DFT results

fragmentation of adsorbed SiHCH3 into CH3 and SiH adspecies on Si-terminated TiSi2(111), Strukturbericht C54
functional: r2SCAN+rVV10//rev-vdW-DF2
remark: not checked against measurements
reaction energy at infinite separation of the adsorbed species: 0.38 eV

formation of cyclo[C(CHCH)CCHCHCHCH]* and H* from cyclo[C(CHCH)CHCHCHCHCH]* on the Ru(10-15) facet
functional: RPBE//rev-vdW-DF2
remark: not checked against measurements
reaction energy at infinite separation of the adsorbed species: 0.21 eV

the reaction Al(Me-amd)Cl2* → AlCl2* + Me-amd* on Al/Sc-terminated Al3Sc(111), Me-amd: N,N'-dimethylacetamidinate
functional: r2SCAN+rVV10//rev-vdW-DF2
remark: this method puts whole depositions too far uphill; a pose with a barely broken bond is lower
reaction energy at infinite separation of the adsorbed species: -0.12 eV

GaN(0001)-(2×2):H with N adatoms, reaction CH3(g) + H* → CH4(g) (abstraction by a radical) at a surface N adatom, surface cell area 1.05 nm²
functional: rev-vdW-DF2//r2SCAN+rVV10
remark: not checked against measurements
reaction energy from separated reactants to separated products: 0.04 eV
reaction energy from separated reactants to adsorbed products, before desorption: -0.05 eV
desorption energy of the gas-phase product: 0.09 eV

a-Si3N4 with an areal density of 4.3 per nm² for NH2 and 4.3 per nm² for NH, reaction NH2* + OctPO3H2 → C8H18O3P* + NH3 (OctPO3H2 = octylphosphonic acid), 2.33 nm² surface unit cell
functional: ωB97M-V//r2SCAN+rVV10
remark: not checked against measurements; its edge-sharing tetrahedra may be unusually reactive; one patch of a glass that a learned potential made; the slab has a lower form
reaction energy between isolated reactants and isolated products, surface annealed: -1.62 eV

the reaction CCHCHCHCHC* → CHCHCHC* + CHC* on Mo(110)
functional: rev-vdW-DF2
remark: not checked against measurements
reaction energy at infinite separation of the adsorbed species: -0.89 eV

methylated amorphous SiO2 with 2.8 × 10¹⁴ Si-CH3/cm² and 1.4 × 10¹⁴ OH/cm² (SiOCH model), reaction PH2(tBu) → C4H10P* + H* (by P-H scission, with the H going to the surface's O, opening one of the surface's Si-O bonds; PH2(tBu) = (tert-butyl)phosphine), 1.45 nm² surface unit cell
functional: rev-vdW-DF2//r2SCAN+rVV10
remark: not checked against measurements; one patch of a glass that a learned potential made; the slab may have a lower form
ΔEr for forming the adsorbed products from the non-interacting reactants: 1.49 eV

elementary step CCHCHCC* → CHCC* + CHC* on CoAl(110) with mixed Al/Co termination
functional: r2SCAN+rVV10//rev-vdW-DF2
remark: not checked against measurements; the slab's lower magnetic state isn't used
reaction energy at infinite separation of the adsorbed species: 0.87 eV